Calculated properties

At the LDA level, a Ta dopant on a Ti site (TaTi) in 1T-TiSe$_{2}$ (-3.6% biaxial strain in the (0001) plane, 1/9 doping) shows an average DOS within approximately ±0.4 eV of the Fermi level of 0.388 states/eV per atom.